{"compound": "Hf₃FeCo₂Pt₆", "space_group": "C2/m", "method": "PBEsol+DMFT", "calculated energy gap [eV]": 0.0}
{"compound": "YSH", "space_group": "P6₃/mmc", "system": "lattice fixed to that of CeSH", "method": "r2SCAN", "calculated energy gap [eV]": 2.4}